Formula	Case	Method	Remark	Result
InGaZnO4 (amorphous)	O atom (bonded to 1 In and 2 Ga; 2.31 Å from the defect) at an O vacancy (charge +2; the missing O was bonded to 1 In, 1 Ga and 1 Zn; nearest metals Zn at 2.0 Å, Ga at 2.3 Å, In at 2.5 Å, Ga at 3.1 Å and Ga at 3.3 Å)	LAK on r2SCAN geometries	such values missed their lab check; a learned potential made the glass	oxygen-17 quadrupolar coupling C_Q 5.45 MHz
amorphous In-Zn mixed oxide with a molar In-to-Zn ratio of 1:1	O atom (bonded to 2 In and 2 Zn; 2.64 Å from the defect) at an O vacancy holding two H (charge 0; as two H on metals; the missing O was bonded to 3 In and 1 Zn; nearest metals Zn at 1.9 Å, In at 2.1 Å, In at 2.2 Å, In at 2.7 Å and Zn at 3.2 Å)	HSE06 on r2SCAN geometries	such values missed their lab check; a learned potential made the glass	oxygen-17 quadrupolar coupling C_Q 2.01 MHz
amorphous In-Ga-Zn oxide (In:Ga:Zn = 4:2:3)	O atom (bonded to 2 In and 2 Zn; 3.14 Å from the defect) at an O vacancy holding one H (charge +1; as H on metal; the missing O was bonded to 3 In and 1 Zn; nearest metals In at 1.9 Å, Zn at 2.0 Å, In at 2.5 Å, In at 3.1 Å and Zn at 3.5 Å)	LAK on r2SCAN geometries	such values missed their lab check; a learned potential made the glass	oxygen-17 quadrupolar coupling C_Q 2.66 MHz
amorphous mixed oxide of indium, gallium and zinc in the atomic proportions 2:2:1	O atom (bonded to 3 Ga; 2.53 Å from the defect) at interstitial H (charge -1; as H on metal; nearest metals In at 2.0 Å, Ga at 2.1 Å, In at 2.2 Å, Ga at 2.6 Å and Ga at 3.0 Å)	r2SCAN	such values missed their lab check; a learned potential made the glass; usually not the lowest form at this charge	oxygen-17 quadrupolar coupling C_Q 6.26 MHz; quadrupolar asymmetry parameter ηQ 0.37
amorphous In-Ga oxide (In:Ga = 1:1)	O atom (of a hydroxyl; neighbours In at 2.07 Å (which has 4 O), In at 2.18 Å (5 O); H at 0.981 Å; 0.98 Å from the defect) at interstitial H (charge +1; as a hydroxyl; nearest metals In at 2.6 Å, In at 2.7 Å, Ga at 2.8 Å, In at 2.8 Å and Ga at 2.9 Å)	LAK on r2SCAN geometries	such values missed their lab check; a learned potential made the glass; the sign means little, as η is near 1	oxygen-17 quadrupolar coupling C_Q -5.43 MHz; quadrupolar asymmetry parameter ηQ 0.93
amorphous mixed oxide of indium, gallium and zinc in the atomic proportions 1:2:1	O atom (bonded to 3 Ga; 3.41 Å from the defect) at interstitial H (charge +1; as a hydroxyl; nearest metals Zn at 2.4 Å, In at 2.6 Å, In at 2.6 Å, Ga at 2.9 Å and Ga at 3.0 Å)	HSE06 on r2SCAN geometries	such values missed their lab check; a learned potential made the glass	oxygen-17 quadrupolar coupling C_Q 5.69 MHz
amorphous In-Ga oxide (In:Ga = 3:1)	O atom (bonded to 2 In and 1 Ga; 2.89 Å from the defect) at interstitial H (charge +1; as a hydroxyl; nearest metals In at 2.7 Å, In at 2.8 Å, In at 2.8 Å, Ga at 3.0 Å and In at 3.2 Å)	HSE06 on r2SCAN geometries	such values missed their lab check; a learned potential made the glass; includes a lasting rearrangement of the glass	oxygen-17 quadrupolar coupling C_Q 6.15 MHz
amorphous mixed oxide of indium, gallium and zinc in the atomic proportions 10:1:1	O atom (bonded to 4 In; 2.96 Å from the defect) (the higher in coupling of 2 such) at an O vacancy (charge 0; the missing O was bonded to 3 In; nearest metals In at 1.7 Å, In at 2.1 Å, In at 2.1 Å, In at 3.1 Å and In at 3.6 Å)	r2SCAN	such values missed their lab check; a learned potential made the glass; the sign means little, as η is near 1	oxygen-17 quadrupolar coupling C_Q 1.89 MHz; quadrupolar asymmetry parameter ηQ 0.93
amorphous Ga-Zn mixed oxide with a molar Ga-to-Zn ratio of 1:1	O atom (bonded to 2 Ga and 1 Zn; 2.99 Å from the defect) at an O vacancy (charge 0; the missing O was bonded to 2 Ga and 1 Zn; nearest metals Zn at 1.6 Å, Ga at 1.6 Å, Ga at 2.7 Å, Zn at 3.7 Å and Ga at 3.7 Å)	LAK on r2SCAN geometries	such values missed their lab check; a learned potential made the glass	oxygen-17 quadrupolar coupling C_Q 5.55 MHz
In2O3 (amorphous)	O atom (of a hydroxyl; neighbours In at 2.12 Å (which has 6 O), In at 2.31 Å (6 O); H at 0.988 Å; 0.99 Å from the defect) at interstitial H (charge -1; as a hydroxyl; nearest metals In at 2.6 Å, In at 2.6 Å, In at 2.8 Å, In at 2.9 Å and In at 3.0 Å)	HSE06 on r2SCAN geometries	such values missed their lab check; a learned potential made the glass; it may ionize in a larger cell; metals trap two of the electrons, and in HSE06 such forms are almost never as stable as charge +1; includes a lasting rearrangement of the glass	oxygen-17 quadrupolar coupling C_Q -3.95 MHz; quadrupolar asymmetry parameter ηQ 0.76
amorphous mixed oxide of indium, gallium and zinc in the atomic proportions 5:1:6	O atom (bonded to 3 In; to 2 In and 1 Zn without the defect; 1.52 Å from the defect) at interstitial H (charge -1; as a hydroxyl; nearest metals Zn at 2.3 Å, In at 2.6 Å, In at 2.8 Å, Zn at 2.9 Å and In at 2.9 Å)	r2SCAN	such values missed their lab check; a learned potential made the glass; it may ionize in a larger cell; metals trap two of the electrons, and in HSE06 such forms are almost never as stable as charge +1	oxygen-17 quadrupolar coupling C_Q -2.97 MHz; quadrupolar asymmetry parameter ηQ 0.36
amorphous mixed oxide of indium, gallium and zinc in the atomic proportions 1:3:6	O atom (bonded to 2 Ga and 1 Zn; 2.92 Å from the defect) at interstitial H (charge +1; as a hydroxyl; nearest metals Ga at 2.4 Å, Zn at 2.4 Å, Ga at 2.6 Å, In at 2.9 Å and Ga at 3.1 Å)	HSE06 on r2SCAN geometries	such values missed their lab check; a learned potential made the glass	oxygen-17 quadrupolar coupling C_Q 4.85 MHz